Simulation summary

PBEsol gives SrCrO4 (I41/a) an elastic constant C13 of 53.64 GPa, an elastic constant C33 of 112.6 GPa, an elastic constant C44 of 35.55 GPa, a Poisson's ratio (Hill average) of 0.319, a longitudinal speed of sound in a polycrystal of 5.324 km/s and a transverse speed of sound in a polycrystal of 2.746 km/s. PBEsol predicts that Cs2MgBr4 (I4/mmm, no. 139) has an elastic constant C13 of 9.64 GPa, an elastic constant C33 of 33.11 GPa, an elastic constant C44 of 3.62 GPa, a Poisson's ratio (Hill average) of 0.314, a longitudinal speed of sound in a polycrystal of 2.597 km/s and a transverse speed of sound in a polycrystal of 1.352 km/s. PBEsol gives VRuTe3 (R-3, no. 148) an elastic constant C13 of 65.21 GPa, an elastic constant C33 of 102.1 GPa, an elastic constant C44 of 60.61 GPa, a highest zone-centre vibration of the computed cell of 238.4 cm⁻¹, a largest spin moment on one atom of 2.010 μB and a Poisson's ratio (Hill average) of 0.309. PBEsol predicts that CsTl2NbTe4 (I-42m, no. 121) has an elastic constant C13 of 6.96 GPa, an elastic constant C33 of 22.97 GPa, an elastic constant C44 of 3.58 GPa, a Poisson's ratio (Hill average) of 0.338, a longitudinal speed of sound in a polycrystal of 1.966 km/s and a transverse speed of sound in a polycrystal of 0.972 km/s. PBEsol gives YMnFeSi2 (I-4m2) an elastic constant C13 of 105.3 GPa, an elastic constant C33 of 234.7 GPa, an elastic constant C44 of 94.69 GPa, a largest spin moment on one atom of 2.069 μB, a Poisson's ratio (Hill average) of 0.268 and a longitudinal speed of sound in a polycrystal of 6.752 km/s. PBEsol gives Co2PtPd (P4/nmm) an elastic constant C13 of 182.2 GPa, an elastic constant C33 of 320.8 GPa, an elastic constant C44 of 138.3 GPa, a largest spin moment on one atom of 1.955 μB, a Poisson's ratio (Hill average) of 0.294 and a longitudinal speed of sound in a polycrystal of 5.313 km/s. PBEsol predicts that Cs2VCl4Br2 (I4/mmm) has an elastic constant C13 of 8.26 GPa, an elastic constant C33 of 14.74 GPa, an elastic constant C44 of 7.06 GPa, a largest spin moment on one atom of 0.978 μB, a Poisson's ratio (Hill average) of 0.285 and a longitudinal speed of sound in a polycrystal of 2.253 km/s. PBEsol predicts that Ni8Sb (I4/mmm) has an elastic constant C13 of 174.5 GPa, an elastic constant C33 of 287.6 GPa, an elastic constant C44 of 109.0 GPa, a largest spin moment on one atom of 0.298 μB, a Poisson's ratio (Hill average) of 0.332 and a longitudinal speed of sound in a polycrystal of 5.744 km/s. PBEsol gives ordered LiNbSe1.5S0.5 (P3m1, no. 156) an elastic constant C13 of 38.35 GPa, an elastic constant C33 of 113.8 GPa, an elastic constant C44 of 47.42 GPa, a Poisson's ratio (Hill average) of 0.216, a longitudinal speed of sound in a polycrystal of 5.081 km/s and a transverse speed of sound in a polycrystal of 3.058 km/s. PBEsol gives Hf2AlN (R-3m, no. 166) an elastic constant C13 of 101.4 GPa, an elastic constant C33 of 258.4 GPa, an elastic constant C44 of 89.11 GPa, a Poisson's ratio (Hill average) of 0.253, a longitudinal speed of sound in a polycrystal of 5.151 km/s and a transverse speed of sound in a polycrystal of 2.964 km/s. PBEsol predicts that Mg2CdHgSe4 (P3m1) has an elastic constant C13 of 35.69 GPa, an elastic constant C33 of 73.59 GPa, an elastic constant C44 of 12.67 GPa, a Poisson's ratio (Hill average) of 0.368, a longitudinal speed of sound in a polycrystal of 3.642 km/s and a transverse speed of sound in a polycrystal of 1.666 km/s. PBEsol gives CoPd2Al3 (P4/mmm, no. 123) an elastic constant C13 of 152.4 GPa, an elastic constant C33 of 221.8 GPa, an elastic constant C44 of 103.2 GPa, a largest spin moment on one atom of 0.426 μB, a Poisson's ratio (Hill average) of 0.319 and a longitudinal speed of sound in a polycrystal of 6.060 km/s. PBEsol gives Co5Ge3 (P6_3/mcm, no. 193) an elastic constant C13 of 76.18 GPa, an elastic constant C33 of 305.7 GPa, an elastic constant C44 of 28.82 GPa, a largest spin moment on one atom of 0.703 μB, a Poisson's ratio (Hill average) of 0.357 and a longitudinal speed of sound in a polycrystal of 5.009 km/s. LDA predicts that CdAt2 (R-3m, no. 166) has an elastic constant C13 of 10.59 GPa, an elastic constant C33 of 23.42 GPa, an elastic constant C44 of 5.85 GPa and a Poisson's ratio (Hill average) of 0.298. PBEsol gives NbFe4Pt5 (P4/mmm, no. 123) an elastic constant C13 of 179.8 GPa, an elastic constant C33 of 351.5 GPa, an elastic constant C44 of 136.2 GPa, a largest spin moment on one atom of 2.936 μB, a Poisson's ratio (Hill average) of 0.297 and a longitudinal speed of sound in a polycrystal of 4.941 km/s. PBEsol gives Rb2AgCoCl6 (P-3m1, no. 164) an elastic constant C13 of 1.99 GPa, an elastic constant C33 of 31.52 GPa, an elastic constant C44 of 2.19 GPa and a Poisson's ratio (Hill average) of 0.294. PBEsol gives PdCuZnAl (P4mm, no. 99) an elastic constant C13 of 135.2 GPa, an elastic constant C33 of 191.5 GPa, an elastic constant C44 of 89.83 GPa and a Poisson's ratio (Hill average) of 0.366. r2SCAN gives GdCuGe (P63/mmc) an elastic constant C13 of 64.39 GPa, an elastic constant C33 of 103.2 GPa, an elastic constant C44 of 57.51 GPa, a largest spin moment on one atom of 7.106 μB, a Poisson's ratio (Hill average) of 0.249 and a longitudinal speed of sound in a polycrystal of 4.493 km/s. PBEsol gives IrCuZnGa (I-4m2) an elastic constant C13 of 170.7 GPa, an elastic constant C33 of 238.2 GPa, an elastic constant C44 of 71.22 GPa, a Poisson's ratio (Hill average) of 0.358, a longitudinal speed of sound in a polycrystal of 4.653 km/s and a transverse speed of sound in a polycrystal of 2.188 km/s. PBEsol predicts that Co2ZnGe (P4/mmm) has an elastic constant C13 of 162.7 GPa, an elastic constant C33 of 238.3 GPa, an elastic constant C44 of 108.0 GPa and a Poisson's ratio (Hill average) of 0.346. rVV10 gives InSnGaF6 (P3, no. 143) an elastic constant C13 of 11.20 GPa, an elastic constant C33 of 17.95 GPa, an elastic constant C44 of 13.12 GPa and a Poisson's ratio (Hill average) of 0.285. PBEsol gives Mg2RhAu (P4/mmm, no. 123) an elastic constant C13 of 84.34 GPa, an elastic constant C33 of 173.8 GPa, an elastic constant C44 of 67.77 GPa and a Poisson's ratio (Hill average) of 0.310. PBEsol predicts that MgSc2Se (R-3m, no. 166) has an elastic constant C13 of 39.22 GPa, an elastic constant C33 of 79.56 GPa, an elastic constant C44 of 41.16 GPa, a Poisson's ratio (Hill average) of 0.268, a longitudinal speed of sound in a polycrystal of 5.181 km/s and a transverse speed of sound in a polycrystal of 2.917 km/s. PBEsol gives ZnAlSbTe (R3m, no. 160) an elastic constant C13 of 28.56 GPa, an elastic constant C33 of 97.43 GPa, an elastic constant C44 of 23.23 GPa, a Poisson's ratio (Hill average) of 0.281, a longitudinal speed of sound in a polycrystal of 4.175 km/s and a transverse speed of sound in a polycrystal of 2.303 km/s. PBEsol predicts that CdAlSbSe (R3m) has an elastic constant C13 of 32.09 GPa, an elastic constant C33 of 95.45 GPa, an elastic constant C44 of 19.09 GPa, a Poisson's ratio (Hill average) of 0.312, a longitudinal speed of sound in a polycrystal of 4.060 km/s and a transverse speed of sound in a polycrystal of 2.123 km/s. r2SCAN gives Sc3CoAu2 (P4/mmm, no. 123) an elastic constant C13 of 95.73 GPa, an elastic constant C33 of 154.4 GPa, an elastic constant C44 of 53.08 GPa, a largest spin moment on one atom of 1.420 μB and a Poisson's ratio (Hill average) of 0.328. r2SCAN predicts that FeNbGe2 (P4/nmm, no. 129) has an elastic constant C13 of 98.33 GPa, an elastic constant C33 of 235.8 GPa, an elastic constant C44 of 94.48 GPa, a largest spin moment on one atom of 2.873 μB, a Poisson's ratio (Hill average) of 0.266 and a longitudinal speed of sound in a polycrystal of 5.820 km/s. r2SCAN gives Ir2RhCo3 (P3m1) an elastic constant C13 of 128.3 GPa, an elastic constant C33 of 442.1 GPa, an elastic constant C44 of 115.3 GPa, a largest spin moment on one atom of 2.091 μB, a Poisson's ratio (Hill average) of 0.265 and a longitudinal speed of sound in a polycrystal of 5.566 km/s. PBEsol gives WRu2Ga (P4/mmm, no. 123) an elastic constant C13 of 242.7 GPa, an elastic constant C33 of 344.3 GPa, an elastic constant C44 of 157.1 GPa, a Poisson's ratio (Hill average) of 0.318, a longitudinal speed of sound in a polycrystal of 5.630 km/s and a transverse speed of sound in a polycrystal of 2.908 km/s. PBEsol predicts that LaPdGaAl (R3m, no. 160) has an elastic constant C13 of 50.52 GPa, an elastic constant C33 of 110.3 GPa, an elastic constant C44 of 44.05 GPa, a Poisson's ratio (Hill average) of 0.294, a longitudinal speed of sound in a polycrystal of 4.561 km/s and a transverse speed of sound in a polycrystal of 2.463 km/s. PBEsol predicts that Co2Cu5Al (R-3m, no. 166) has an elastic constant C13 of 94.88 GPa, an elastic constant C33 of 302.4 GPa, an elastic constant C44 of 59.64 GPa, a largest spin moment on one atom of 1.573 μB and a Poisson's ratio (Hill average) of 0.317. PBEsol predicts that SrZnO2 (P3121) has an elastic constant C13 of 73.88 GPa, an elastic constant C33 of 131.9 GPa, an elastic constant C44 of 32.52 GPa, a Poisson's ratio (Hill average) of 0.362, a longitudinal speed of sound in a polycrystal of 5.251 km/s and a transverse speed of sound in a polycrystal of 2.439 km/s.